With N12-SX, we obtain for Hf₂SnSTe₃Se₂ (P1, no. 1) a calculated E_gap of 0.00 eV. With MACE-MPA-0 (machine-learned potential), we obtain for Ti2AuC (R-3m) a softest optical mode frequency at q = 0 (negative if unstable) of 66.96 1/cm. With r2SCAN-L, we obtain for Mg₆LaSc (P4/mmm, no. 123) a DOS within ~0.2 eV of E_F of 0.552 states/eV per atom. With r²SCAN, we obtain for Sr₂Ru₄Si₂AsP (Amm2, no. 38) ([010] axis strained uniaxially by -1%) (remark: without LO-TO splitting) a highest phonon wavenumber at q = 0 (without LO–TO splitting) of 405 1/cm. With PBEsol, we obtain for TaMoRu₃Co₃ (P4mm, no. 99) a V/N of 12.8 Å^3/atom. Calculations on Ta₅Pt (C2/m, no. 12) (+1.5% biaxial (100) strain at constant perpendicular cell length) with HSE06 yield a DOS within ~0.2 eV of E_F of 0.512 states/eV per atom, an E(ε) − E(0) of 11.95 meV/atom and a direction-averaged in-plane stress σ_ip (positive for tension) of 7.023 GPa. With DD-r2SCANH, we obtain for LiSnN (P6₃mc, no. 186) (lattice fixed to that of LiGeN) a calculated E_gap of 0.96 eV. With HSE12+SOC, we obtain for Mo₅NbRh₂ (P-4m2, no. 115) a calculated E_gap of 0.00 eV. Calculations on CaNi₃Zn₂ (P6/mmm, no. 191) (lattice fixed to that of CaNi₃Al₂) with TASK yield a DOS within ~0.2 eV of E_F of 0.462 states/eV per atom and a maximum local spin moment of 0.049 μ_B. Calculations on Sc₃In₃HfSe₈ (R-3m, no. 166) with r²SCAN (remark: doubtful: the gap is so narrow that the bands may be inverted) yield an electron effective mass of 0.56 mₑ. Calculations on InAl₃P₂SbAs (Amm2, no. 38) with r²SCAN (remark: without LO-TO splitting) yield a highest phonon wavenumber at q = 0 (without LO–TO splitting) of 387 1/cm. With SevenNet-l3i5 (machine-learned potential), we obtain for HfV₃N₂ (Amm2, no. 38) (lattice fixed to that of HfZr₃N₂) a softest optical mode frequency at q = 0 (negative if unstable) of -200.3 1/cm. With PBEsol, we obtain for SrTa₂S₅O (Cm, no. 8) (remark: doubtful) a directionally averaged hole effective mass (harmonic mean) of 0.744 mₑ. Calculations on Ta₂AuAl (Cmm2, no. 35) with TM yield a V/N of 16.8 Å^3/atom. With PBEsol, we obtain for KSnS3 (P-1) (-1.5% biaxial strain in the (001) plane) a softest optical mode frequency at q = 0 (negative if unstable) of 60.91 1/cm. Calculations on Ga₄B₂N₄AsP (Cm, no. 8) with HSE06 yield a calculated E_gap of 1.84 eV.